crystal  case  theory  remark  high-frequency dielectric constant perpendicular to the c axis  out-of-plane optical dielectric constant (parallel to c)
wurtzite ZnO with Cd on 8.33% of the cation sites  (0001) film at -2% biaxial strain, one quasi-random Zn44Cd4O48 cell  r2SCAN  the same calculation in r2SCAN+rVV10 missed its lab check  4.50  4.67
wurtzite-structure Zn0.67Mg0.33O with 4.17% cation-site occupancy by germanium and 4.17% charge-compensating metal-site vacancies  unstressed, disorder represented by a single Zn28Mg16Ge2O48 quasirandom cell  HSE06  the same calculation in r2SCAN+rVV10 missed its lab check  3.26  3.31
wurtzite ZnO with Ce on 2.08% of the cation sites and compensating vacancies on 2.08% of the cation sites  stress-free, one quasi-random Zn46CeO48 cell  PBEsol  the same calculation in r2SCAN+rVV10 missed its lab check  5.23  5.30
wurtzite GaN co-doped with Ca (12.5% of cation sites) and Ge (12.5% of cation sites)  unstressed, disorder represented by a single Ga36Ca6Ge6N48 quasirandom cell  PBEsol  the same calculation in r2SCAN+rVV10 missed its lab check  6.13  6.26